Crystal & Space group & Functional & Remark & E_f [eV/atom] \\
\hline
tetragonal ZrTiZnIn & #99 & HSE06 & - & -0.22 \\
triclinic ordered InAl0.5Ga0.5Se3 & #1 & HSE06 & doubtful: it includes the strain energy of another functional's geometry & -0.74 \\
monoclinic Mg4ZnCdO6 & #12 & vdW-DF2 & - & -2.50 \\
tetragonal ZnTl2SnAs4 & #121 & HSE06 & - & -0.10 \\
WPt & Pmma & WC & doubtful: it includes the strain energy of another functional's geometry & -0.26 \\
Pb4SSe2Te & R3m & SOGGA11 & - & -0.48 \\
tetragonal ordered Cs0.5Rb1.5S & #115 & r2SCAN+D3(BJ) & doubtful: it includes the strain energy of another functional's geometry & -1.28 \\
monoclinic AgCuBi2S2Te2 & #5 & r²SCAN & - & -0.15 \\